| Formula | Symmetry | System | Method | Result |
|---|---|---|---|---|
| AuCu3-type ScPd3 | - | - | r2SCAN | electronic DOS in a window of about ±0.2 eV centered on the Fermi energy 0.638 states/eV per atom; average electron speed at the Fermi level 3.879 10⁵ m/s |
| WVC2 | P-3m1 | - | PBEsol | electronic DOS in a window of about ±0.2 eV centered on the Fermi energy 0.630 states/eV per atom; average electron speed at the Fermi level 3.420 10⁵ m/s; GH 222.2 GPa; E_Hill 549.1 GPa; C11 567.5 GPa; C12 150.3 GPa |
| Li3In2 | R-3m, rhombohedral | [1-100], [0001] shear strain component = +3% | PBE | electronic DOS in a window of about ±0.2 eV centered on the Fermi energy 0.217 states/eV per atom; strain energy 1.009 meV/atom; shear stress 0.597 GPa; ħω_p (directional average) 5.380 eV; ρ0λ averaged over transport directions 16.98 10⁻¹⁶ Ω m² |
| Na2ZnGe | F-43m, cubic | - | PBEsol+D3(BJ) | electronic DOS in a window of about ±0.2 eV centered on the Fermi energy 0.074 states/eV per atom |